Relaxed structures from a DFT study of interstitial H near the interface of Al2O3 on cation-terminated In0.5Ga0.5As(001)

They can include metastable forms and reference structures, such as a clean host or a free molecule. Learned potentials proposed many of the starting structures, and made any amorphous part.

A periodic cell (Al58As48Ga28H3In28O98, net moment 1 μB), relaxed in r2SCAN:
263
Lattice="11.849 0 0 0 11.7451 0 0.4268 0.5867 31.418" pbc="T T T"
In 6.537 5.62 0.019
In 0.465 0.112 0.052
Ga 9.106 3.131 0.1
O 7.889 10.597 0.127
Ga 2.666 3.305 0.236
In 11.444 6.597 0.267
In 6.143 0.059 0.454
Ga 8.985 9.274 0.843
Ga 2.917 9.169 0.859
As 4.396 4.734 1.514
As 7.662 1.806 1.659
As 10.271 4.707 1.661
As 7.548 7.462 1.742
As 1.692 1.659 1.822
As 1.561 7.461 1.828
As 10.561 10.774 1.882
As 4.438 10.623 2.007
In 0.064 3.21 3.119
In 5.939 3.264 3.077
Ga 9.036 0.358 3.223
Ga 3.124 6.076 3.186
Ga 8.899 6.069 3.241
In 6.014 8.953 3.283
In 0.095 9.109 3.313
Ga 3.02 0.341 3.393
As 1.711 4.624 4.627
As 7.654 10.529 4.62
As 4.479 1.79 4.714
As 10.328 1.828 4.713
As 7.54 4.622 4.692
As 4.353 7.581 4.734
As 10.312 7.565 4.672
As 1.702 10.536 4.791
In 6.055 0.234 6.127
In 0.117 6.116 6.105
Ga 8.974 9.064 6.133
In 11.907 0.298 6.167
Ga 3.059 3.207 6.158
Ga 8.942 3.216 6.184
In 5.995 6.124 6.176
Ga 3.042 9.069 6.231
As 1.691 1.745 7.627
As 7.608 1.714 7.638
As 4.404 4.654 7.644
As 10.352 4.674 7.604
As 1.664 7.582 7.64
As 7.6 7.62 7.618
As 10.322 10.533 7.614
As 4.438 10.55 7.631
Ga 8.973 0.246 9.104
Ga 3.057 0.268 9.091
In 6.007 3.18 9.115
In 11.929 3.199 9.106
Ga 3.042 6.12 9.094
Ga 8.994 6.145 9.06
In 6.001 9.07 9.121
In 11.897 9.052 9.099
As 7.639 4.679 10.522
As 1.661 10.541 10.521
As 4.411 1.719 10.587
As 10.338 1.717 10.569
As 1.673 4.684 10.566
As 4.408 7.562 10.557
As 10.329 7.565 10.583
As 7.603 10.538 10.575
Ga 3.048 3.226 12.023
Ga 8.989 3.228 12.023
In 6.075 6.137 12.036
Ga 2.992 9.029 11.968
Ga 8.929 9.017 12.033
In 11.94 0.241 12.051
In 6.05 0.284 12.08
In 11.947 6.12 12.099
As 4.402 10.449 13.368
As 10.291 10.488 13.444
As 1.652 1.797 13.474
As 7.617 1.84 13.518
As 4.454 4.682 13.467
As 1.643 7.657 13.54
As 10.342 4.647 13.557
As 7.599 7.594 13.575
Ga 3.052 11.952 14.736
Ga 3.199 6.265 14.923
Ga 8.966 12 14.878
In 5.883 9.016 15.023
In 11.826 3.105 15.099
In 5.948 3.222 15.074
Ga 9.015 6.122 15.088
In 11.732 8.979 15.054
As 1.967 4.49 16.201
As 1.592 10.642 16.186
As 4.544 1.364 16.301
As 7.394 10.759 16.268
As 10.418 1.401 16.515
As 7.713 4.509 16.558
As 4.545 7.45 16.613
As 10.359 7.471 16.69
Ga 2.879 9.022 17.461
Ga 8.713 9.134 17.467
Ga 3.14 2.772 17.604
Ga 8.921 2.705 17.922
In 0.565 0.362 18.096
O 1.502 7.884 18.161
In 1.581 5.847 18.267
In 6.093 12.085 18.312
O 7.347 8.15 18.354
O 1.636 2.133 18.587
In 7.821 6.113 18.602
O 7.84 1.461 18.916
O 4.343 3.355 18.92
H 9.699 3.531 18.979
O 2.698 10.012 19.079
O 8.693 10.19 19.129
O 3.367 6.017 19.538
O 4.309 0.711 19.592
O 5.672 10.242 19.636
Al 4.678 4.864 19.73
H 9.125 6.033 19.736
Al 1.159 8.673 19.689
Al 7.173 9.29 19.715
O 0.794 4.668 19.798
O 11.379 9.339 19.797
O 6.114 5.873 19.856
O 11.662 11.771 19.984
Al 1.18 2.967 20.084
Al 10.15 10.687 20.108
Al 3.96 10.776 20.096
Al 4.396 2.267 20.567
O 12.043 7.179 20.629
Al 8.031 1.508 20.733
O 11.491 2.542 20.814
O 6.295 2.242 20.881
O 2.408 8.37 20.952
O 9.595 0.55 21.113
O 2.633 2.943 21.088
Al 3.165 6.842 21.065
Al 0.505 5.611 21.25
O 7.213 8.247 21.194
O 4.776 4.071 21.346
Al 6.24 6.74 21.42
Al 10.99 8.446 21.394
O 8.584 3.142 21.485
O 9.582 9.67 21.484
Al 11.434 0.88 21.633
O 3.214 10.676 21.8
Al 10.318 3.341 21.919
Al 6.737 3.718 21.908
O 7.361 11.948 21.9
O 2.183 5.68 22.008
O 4.604 6.944 22.032
O 4.333 1.256 22.173
O 10.976 4.985 22.18
O 1.264 0.959 22.386
Al 3.114 4.094 22.432
O 6.967 5.455 22.396
O 9.904 7.463 22.475
Al 8.483 8.616 22.51
O 0.382 9.178 22.492
Al 2.205 9.301 22.463
Al 6.01 1.109 22.601
Al 9.001 11.498 22.788
Al 2.901 12.161 22.803
O 10.878 11.51 23.07
O 11.028 2.382 23.243
O 6.542 2.719 23.353
Al 10.301 6.075 23.47
O 1.63 3.777 23.599
O 2.901 8.122 23.638
O 4.193 4.757 23.708
O 8.537 10.004 23.705
Al 1.058 2.096 23.785
Al 3.822 6.57 23.84
O 7.614 7.711 23.834
Al 11.854 10.299 23.834
O 8.847 1.191 23.931
Al 7.311 6.008 24.07
O 1.833 10.369 24.094
O 8.994 5.206 24.246
O 6.185 0.478 24.369
O 2.821 1.325 24.35
O 11.78 6.391 24.42
Al 7.349 1.795 24.596
Al 1.203 5.128 24.723
O 5.304 6.818 24.758
Al 10.332 1.678 24.869
Al 2.424 9.004 25.103
Al 8.183 8.958 25.112
O 12.111 1.456 25.218
Al 5.08 4.646 25.244
O 11.047 9.573 25.223
O 6.84 4.795 25.263
O 2.65 5.958 25.256
O 6.365 9.553 25.408
O 9.489 7.583 25.556
Al 8.574 4.144 25.708
Al 11.425 7.791 25.699
O 10.26 3.356 25.776
Al 6.092 11.239 25.843
Al 3.714 1.47 25.875
Al 5.413 8.168 25.914
O 4.664 3.023 25.968
O 7.85 2.527 26.069
O 1.265 8.325 26.215
O 3.746 8.767 26.227
O 9.767 0.5 26.256
O 1.055 4.313 26.301
O 4.587 11.808 26.536
O 8.608 9.707 26.708
Al 10.302 10.513 26.693
Al 0.758 1.052 26.828
O 4.558 5.355 26.906
Al 2.644 5.107 27.018
O 11.164 6.572 27.039
O 2.413 1.493 27.116
Al 11.439 3.666 27.081
Al 9.4 6.654 27.052
O 6.597 7.472 27.089
O 12.114 11.179 27.057
O 6.961 12.055 27.2
O 8.759 5.038 27.258
Al 8.48 1.271 27.353
Al 2.617 8.098 27.598
Al 4.882 3.659 27.737
O 11.571 2.071 27.863
O 1.94 6.453 27.982
Al 7.649 8.833 28.042
Al 5.623 6.326 28.128
O 3.124 3.809 28.205
O 10.839 9.449 28.206
Al 12.128 6.206 28.438
O 4.187 7.557 28.405
Al 5.431 12.104 28.351
O 4.932 2.09 28.475
O 8.84 2.655 28.536
O 6.297 4.606 28.472
O 8.884 7.459 28.468
O 6.076 9.705 28.452
Al 12.224 10.419 28.615
Al 8.044 4.21 28.717
O 11.766 4.495 28.68
O 1.971 9.524 28.689
Al 3.097 1.951 28.752
O 9.248 12.037 28.803
O 3.726 11.898 29.142
Al 10.557 1.421 29.213
Al 5.207 8.558 29.436
Al 10.012 8.471 29.459
O 8.455 9.494 29.529
O 11.452 7.181 29.674
O 11.754 11.775 29.713
O 6.197 7.104 29.75
Al 3.036 10.471 29.763
Al 8.088 11.154 29.783
O 6.533 12.026 29.829
O 1.736 2.132 29.914
Al 0.649 3.534 30.013
O 8.342 4.739 30.434
O 10.903 2.676 30.565
O 4.187 9.374 30.587
H 4.139 3.255 30.686
O 1.495 4.649 31.067
O 10.474 8.805 31.182
O 2.145 10.777 31.248

A periodic cell (Al58As48Ga28H3In28O98, net moment 1 μB), relaxed in r2SCAN:
263
Lattice="11.849 0 0 0 11.7451 0 0.4268 0.5867 31.418" pbc="T T T"
In 6.615 5.534 0.013
In 0.456 0.117 0.068
Ga 9.141 3.133 0.091
O 7.928 10.628 0.128
Ga 2.674 3.4 0.316
In 11.416 6.609 0.315
In 6.167 0.072 0.458
Ga 2.911 9.174 0.881
Ga 8.98 9.285 0.905
As 4.293 4.903 1.549
As 7.635 1.867 1.654
As 10.233 4.728 1.691
As 1.663 1.698 1.826
As 7.483 7.544 1.765
As 1.508 7.515 1.872
As 10.54 10.828 1.903
As 4.423 10.665 2.003
In 5.873 3.376 3.003
In 0.042 3.25 3.136
Ga 8.989 0.409 3.227
Ga 8.839 6.145 3.235
Ga 3.014 6.101 3.252
In 6 9.021 3.319
In 0.062 9.174 3.34
Ga 3.003 0.393 3.387
As 4.46 1.866 4.694
As 10.291 1.873 4.721
As 1.633 4.66 4.705
As 7.497 4.667 4.679
As 4.307 7.639 4.742
As 10.277 7.619 4.688
As 7.621 10.602 4.665
As 1.691 10.592 4.805
In 6.018 0.321 6.128
In 11.906 6.175 6.14
Ga 8.944 9.12 6.138
In 11.88 0.351 6.157
Ga 3.032 3.246 6.162
Ga 8.901 3.273 6.17
In 5.96 6.179 6.153
Ga 3.027 9.12 6.237
As 1.667 1.783 7.638
As 4.38 4.709 7.646
As 10.302 4.722 7.627
As 7.574 7.659 7.621
As 4.418 10.609 7.64
As 10.302 10.587 7.623
As 7.584 1.775 7.655
As 1.641 7.636 7.655
Ga 3.029 0.308 9.082
Ga 8.956 0.303 9.092
In 5.986 3.25 9.102
In 11.901 3.245 9.086
Ga 3.021 6.171 9.082
Ga 8.96 6.198 9.064
In 5.987 9.123 9.099
In 11.883 9.113 9.09
As 7.623 4.727 10.542
As 1.647 10.582 10.543
As 4.389 1.77 10.568
As 10.332 1.758 10.581
As 1.645 4.733 10.56
As 4.399 7.612 10.559
As 10.315 7.627 10.585
As 7.599 10.575 10.572
Ga 2.983 9.067 11.949
In 6.033 0.337 12.018
Ga 3.016 3.26 11.974
Ga 8.981 3.272 12.002
In 6.067 6.2 12.017
Ga 8.941 9.088 12.024
In 11.923 0.28 12.052
In 11.928 6.18 12.071
As 4.371 10.529 13.346
As 4.468 4.675 13.418
As 1.641 1.846 13.48
As 7.629 1.84 13.485
As 10.313 10.515 13.498
As 10.319 4.717 13.551
As 7.628 7.632 13.571
As 1.646 7.689 13.554
Ga 3.039 12.016 14.731
Ga 3.139 6.176 14.804
Ga 8.972 0.307 14.872
In 5.977 9.187 14.881
In 5.97 3.216 14.99
In 11.824 3.193 15.044
Ga 9.031 6.186 15.091
In 11.726 8.969 15.09
As 1.972 4.521 16.232
As 1.552 10.718 16.206
As 4.565 1.396 16.292
As 7.475 10.772 16.316
As 4.482 7.596 16.382
As 10.325 1.607 16.517
As 7.644 4.57 16.508
As 10.409 7.421 16.77
Ga 2.885 9.116 17.392
Ga 8.786 9.107 17.466
Ga 3.16 2.785 17.593
In 6.438 6.475 17.76
In 0.401 0.538 18.005
Ga 8.852 2.879 18.008
O 1.546 7.99 18.21
In 6.13 0.385 18.266
In 1.588 5.93 18.257
O 7.383 8.187 18.385
O 1.641 2.167 18.57
O 7.863 1.519 18.933
O 4.332 3.369 18.941
H 9.616 3.741 19.047
O 2.819 10.046 19.107
O 8.78 10.167 19.131
O 3.343 6.038 19.545
O 4.353 0.732 19.58
Al 1.362 9.047 19.602
Al 7.241 9.321 19.745
O 5.739 10.266 19.677
O 0.802 4.688 19.804
Al 4.619 4.849 19.799
O 6.043 5.9 19.779
H 11.157 6.797 19.874
O 11.506 9.323 19.932
O 11.694 11.773 19.955
Al 1.195 2.972 20.071
Al 10.198 10.695 20.131
Al 4.067 10.823 20.142
Al 4.413 2.258 20.58
O 11.714 6.97 20.647
Al 8.042 1.499 20.746
O 11.505 2.556 20.815
O 6.302 2.243 20.9
O 2.216 8.312 20.973
O 9.622 0.543 21.115
O 2.634 2.946 21.097
Al 3.128 6.858 21.073
O 7.233 8.241 21.195
Al 0.497 5.458 21.346
O 4.766 4.057 21.381
Al 6.241 6.743 21.362
O 8.591 3.121 21.515
Al 10.998 8.495 21.501
O 9.586 9.661 21.484
Al 11.46 0.884 21.654
O 3.225 10.618 21.795
Al 6.766 3.7 21.937
O 7.38 11.931 21.889
Al 10.313 3.299 21.964
O 2.154 5.685 22.016
O 4.595 6.954 21.984
O 4.345 1.19 22.157
O 10.948 4.934 22.269
O 1.297 0.933 22.379
O 6.949 5.459 22.359
Al 3.115 4.078 22.46
O 9.904 7.466 22.516
Al 8.474 8.601 22.532
Al 2.196 9.274 22.502
Al 6.024 1.08 22.609
O 0.386 9.088 22.618
Al 9.023 11.477 22.794
Al 2.914 12.108 22.828
O 10.91 11.45 23.04
O 11.061 2.299 23.224
O 6.546 2.689 23.366
O 1.621 3.766 23.593
Al 10.27 6.092 23.552
O 2.924 8.107 23.641
O 4.195 4.75 23.721
O 8.554 9.989 23.711
Al 1.094 2.06 23.8
O 7.624 7.698 23.844
O 8.871 1.173 23.917
Al 3.833 6.556 23.886
Al 11.871 10.294 23.903
Al 7.242 6.01 24.074
O 1.873 10.371 24.094
O 8.947 5.183 24.225
O 2.841 1.322 24.345
O 11.796 6.372 24.433
O 6.208 12.182 24.353
Al 7.366 1.754 24.602
O 5.346 6.821 24.73
Al 1.209 5.112 24.754
Al 10.35 1.648 24.887
Al 8.201 8.935 25.127
Al 2.46 8.996 25.121
O 12.133 1.391 25.211
O 6.824 4.754 25.244
Al 5.079 4.574 25.263
O 2.66 5.95 25.261
O 11.055 9.561 25.266
O 6.384 9.527 25.398
O 9.53 7.534 25.526
O 10.293 3.341 25.733
Al 8.579 4.121 25.681
Al 11.455 7.781 25.728
Al 6.095 11.205 25.838
Al 3.721 1.434 25.894
Al 5.441 8.148 25.933
O 4.678 2.972 25.971
O 7.877 2.5 26.056
O 1.292 8.317 26.212
O 3.774 8.738 26.229
O 9.775 12.206 26.233
O 1.078 4.279 26.309
O 4.581 11.758 26.507
O 8.623 9.663 26.719
Al 10.305 10.49 26.747
Al 0.768 1.024 26.846
O 4.576 5.322 26.899
O 2.422 1.469 27.12
Al 11.444 3.65 27.088
Al 2.661 5.082 27.055
Al 9.426 6.634 27.055
O 11.193 6.566 27.06
O 6.632 7.431 27.069
O 12.123 11.152 27.079
O 8.801 5.008 27.216
O 6.963 12.031 27.174
Al 8.496 1.217 27.34
Al 2.637 8.076 27.622
O 11.569 2.047 27.84
Al 4.913 3.623 27.755
O 1.943 6.434 27.989
Al 5.668 6.294 28.14
Al 7.648 8.793 28.065
O 3.157 3.78 28.211
O 10.845 9.429 28.235
O 6.352 4.559 28.436
O 4.206 7.521 28.398
O 6.056 9.669 28.426
Al 5.449 12.052 28.366
O 4.948 2.044 28.466
O 8.908 2.592 28.483
Al 12.134 6.19 28.484
O 8.903 7.442 28.461
Al 12.231 10.402 28.65
Al 8.113 4.155 28.676
O 11.784 4.471 28.678
O 1.982 9.499 28.695
Al 3.114 1.92 28.769
O 9.272 11.977 28.768
O 3.742 11.859 29.131
Al 10.549 1.415 29.205
Al 5.215 8.521 29.454
Al 10.007 8.452 29.493
O 8.439 9.466 29.541
O 6.236 7.087 29.726
O 11.453 7.176 29.704
O 11.754 11.769 29.718
Al 3.046 10.445 29.777
Al 8.12 11.133 29.802
O 6.56 11.994 29.821
O 1.744 2.108 29.899
Al 0.668 3.515 30.031
O 8.533 4.689 30.304
O 10.931 2.644 30.566
O 4.186 9.343 30.598
H 4.114 3.303 30.745
O 1.488 4.663 31.058
O 10.453 8.812 31.209
O 2.146 10.78 31.243

A periodic cell (Al58As48Ga28H3In28O98, charge -1), relaxed in r2SCAN:
263
Lattice="11.849 0 0 0 11.7451 0 0.4268 0.5867 31.418" pbc="T T T"
In 6.553 5.63 0.03
In 0.467 0.133 0.055
Ga 9.119 3.145 0.104
O 7.881 10.605 0.122
Ga 2.673 3.326 0.241
In 11.454 6.612 0.271
In 6.146 0.082 0.447
Ga 8.986 9.29 0.837
Ga 2.923 9.2 0.867
As 4.393 4.763 1.512
As 7.659 1.832 1.654
As 10.27 4.731 1.663
As 7.545 7.488 1.741
As 1.685 1.688 1.823
As 1.561 7.493 1.828
As 10.553 10.802 1.875
As 4.439 10.661 2.009
In 0.06 3.239 3.125
In 5.931 3.291 3.075
Ga 9.029 0.387 3.221
Ga 3.118 6.107 3.187
Ga 8.893 6.101 3.241
In 6.011 8.985 3.281
In 0.087 9.141 3.308
Ga 3.013 0.375 3.393
As 1.699 4.663 4.627
As 7.643 10.568 4.616
As 4.466 1.827 4.711
As 10.313 1.863 4.71
As 7.525 4.659 4.684
As 4.341 7.618 4.726
As 10.3 7.604 4.664
As 1.688 10.574 4.784
In 6.039 0.272 6.125
In 0.099 6.157 6.103
Ga 8.962 9.105 6.128
In 11.892 0.336 6.165
Ga 3.045 3.246 6.155
Ga 8.924 3.258 6.177
In 5.98 6.161 6.171
Ga 3.025 9.106 6.222
As 1.672 1.79 7.618
As 7.586 1.763 7.627
As 4.384 4.7 7.638
As 10.321 4.727 7.595
As 1.643 7.626 7.631
As 7.583 7.664 7.605
As 4.415 10.589 7.618
As 10.303 10.576 7.606
Ga 3.033 0.308 9.077
Ga 8.952 0.3 9.087
In 5.989 3.232 9.108
In 11.908 3.259 9.084
Ga 3.014 6.162 9.086
Ga 8.963 6.196 9.063
In 5.979 9.112 9.102
In 11.88 9.101 9.092
As 10.312 1.786 10.537
As 7.601 4.74 10.531
As 4.381 7.61 10.538
As 1.64 10.587 10.516
As 7.576 10.588 10.544
As 4.386 1.764 10.562
As 1.644 4.731 10.56
As 10.308 7.62 10.575
In 6.025 0.336 12.044
In 11.914 0.324 12.01
Ga 3.007 3.247 12.002
Ga 8.97 3.287 12.007
In 6 6.178 12.04
Ga 2.974 9.071 11.954
Ga 8.905 9.089 12.004
In 11.917 6.174 12.092
As 4.362 10.53 13.347
As 10.246 10.606 13.393
As 1.633 1.821 13.474
As 7.601 1.874 13.48
As 4.393 4.684 13.467
As 7.568 7.646 13.527
As 1.638 7.698 13.534
As 10.332 4.685 13.553
Ga 3.044 12.015 14.771
Ga 8.955 0.349 14.886
Ga 3.036 6.151 14.917
In 11.73 9.134 14.935
In 5.914 9.159 14.924
In 5.957 3.254 15.025
Ga 8.991 6.201 15.016
In 11.909 3.219 15.099
As 1.596 10.663 16.217
As 4.49 1.492 16.321
As 7.395 10.826 16.284
As 1.787 4.689 16.441
As 4.439 7.564 16.408
As 10.384 1.562 16.509
As 7.68 4.588 16.495
As 10.34 7.631 16.514
Ga 8.712 9.177 17.439
Ga 2.737 8.927 17.492
Ga 3.078 2.923 17.631
In 6.411 6.448 17.781
Ga 8.853 2.778 17.989
In 0.494 0.451 18.052
In 0.273 5.952 18.178
O 1.415 7.777 18.196
In 6.038 0.377 18.29
O 7.353 8.19 18.344
O 1.642 2.143 18.608
H 10.532 5.409 18.584
O 7.831 1.44 18.909
O 4.362 3.313 18.957
H 9.538 3.626 19.079
O 2.712 9.899 19.105
O 8.733 10.161 19.132
O 3.556 6.067 19.527
O 4.293 0.661 19.604
Al 1.184 8.597 19.722
Al 7.201 9.3 19.729
O 5.683 10.215 19.652
Al 4.688 4.816 19.787
O 6.201 5.786 19.796
O 11.411 9.301 19.85
O 0.976 4.68 19.866
O 11.685 11.742 19.958
Al 1.24 2.987 20.111
Al 3.964 10.718 20.097
Al 10.189 10.652 20.113
Al 4.413 2.214 20.581
Al 8.061 1.466 20.727
O 12.033 7.135 20.665
O 11.532 2.52 20.805
O 6.322 2.179 20.889
Al 3.263 6.825 21.015
O 2.41 8.312 20.999
O 9.629 0.523 21.101
O 2.687 2.901 21.138
O 7.259 8.223 21.178
Al 0.626 5.591 21.289
O 4.845 4.023 21.384
Al 6.305 6.699 21.35
Al 11.01 8.424 21.429
O 8.622 3.103 21.485
O 9.6 9.663 21.509
Al 11.47 0.853 21.603
O 3.214 10.642 21.801
Al 10.363 3.324 21.907
Al 6.774 3.679 21.891
O 7.403 11.902 21.903
O 4.69 6.951 22.031
O 2.297 5.7 22.063
O 4.373 1.194 22.184
O 11.046 4.963 22.18
O 1.286 0.934 22.387
O 7.033 5.426 22.352
Al 3.173 4.074 22.456
O 9.906 7.434 22.482
Al 8.493 8.596 22.518
O 0.398 9.135 22.542
Al 2.223 9.267 22.479
Al 6.053 1.074 22.594
Al 9.04 11.46 22.78
Al 2.922 12.132 22.808
O 10.912 11.491 23.059
O 11.058 2.379 23.248
O 6.588 2.69 23.344
Al 10.355 6.044 23.45
O 1.655 3.771 23.6
O 4.239 4.75 23.716
O 2.945 8.126 23.665
O 8.557 9.979 23.719
Al 1.079 2.087 23.774
Al 3.843 6.558 23.788
O 7.615 7.688 23.841
Al 11.883 10.293 23.85
O 8.885 1.158 23.931
Al 7.39 5.969 24.021
O 1.859 10.367 24.11
O 9.048 5.177 24.23
O 2.846 1.332 24.344
O 6.224 0.456 24.37
O 11.809 6.384 24.425
Al 7.388 1.773 24.588
Al 1.231 5.116 24.728
O 5.274 6.788 24.798
Al 10.36 1.669 24.863
Al 8.19 8.938 25.12
Al 2.453 9.003 25.119
O 12.136 1.442 25.215
O 11.065 9.572 25.237
Al 5.106 4.732 25.263
O 6.88 4.812 25.251
O 2.676 5.935 25.266
O 6.371 9.541 25.416
O 9.5 7.578 25.561
Al 8.598 4.136 25.706
Al 11.444 7.787 25.699
O 10.28 3.344 25.781
Al 6.109 11.233 25.846
Al 3.74 1.505 25.867
Al 5.416 8.154 25.919
O 4.68 3.07 25.974
O 7.87 2.519 26.062
O 1.284 8.322 26.222
O 9.788 0.497 26.265
O 1.066 4.311 26.31
O 3.762 8.779 26.26
O 4.61 11.837 26.531
O 8.618 9.701 26.713
Al 10.315 10.509 26.696
Al 0.781 1.054 26.828
O 4.575 5.381 26.946
Al 2.658 5.115 27.019
O 11.179 6.578 27.044
O 2.433 1.511 27.109
Al 11.453 3.664 27.085
Al 9.415 6.655 27.057
O 6.6 7.479 27.109
O 12.137 11.182 27.066
O 6.979 12.051 27.205
O 8.782 5.035 27.256
Al 8.497 1.27 27.351
Al 2.63 8.104 27.617
Al 4.896 3.678 27.741
O 11.59 2.07 27.867
O 1.953 6.456 27.992
Al 7.658 8.833 28.048
O 3.135 3.819 28.212
Al 5.633 6.34 28.158
O 10.85 9.457 28.213
Al 5.441 12.123 28.344
Al 12.14 6.21 28.444
O 4.191 7.57 28.443
O 4.946 2.107 28.477
O 8.86 2.659 28.536
O 6.318 4.616 28.487
O 8.896 7.459 28.474
O 6.093 9.717 28.47
Al 12.234 10.428 28.625
Al 3.109 1.967 28.748
Al 8.063 4.217 28.72
O 11.77 4.5 28.683
O 1.979 9.532 28.706
O 9.255 12.042 28.81
O 3.735 11.911 29.134
Al 10.563 1.429 29.213
Al 10.022 8.477 29.462
Al 5.22 8.577 29.455
O 8.467 9.498 29.533
O 11.462 7.187 29.678
O 11.759 11.785 29.72
O 6.213 7.123 29.769
Al 3.046 10.489 29.767
Al 8.084 11.157 29.777
O 6.537 12.044 29.825
O 1.748 2.142 29.913
Al 0.66 3.543 30.013
O 8.36 4.751 30.434
O 10.914 2.685 30.569
O 4.201 9.403 30.601
H 4.146 3.266 30.696
O 1.502 4.665 31.061
O 10.482 8.817 31.184
O 2.155 10.805 31.249
